Q: What does DFT (LDA) give for a Fe atom occupying a vanadium lattice site (Fe_V) (site 2 of 4) in ZrNb3V8 in #156 (sublattice concentration 1/24) (remark: doubtful: it includes the strain energy of another functional's geometry)?
A: The substitution energy is -0.93 eV.

Task: estimate the BEEF-vdW result for Mg substituting for Si in fluorite-type CoSi2 in Fm-3m (1 in 16).
Answer: substitution energy 1.26 eV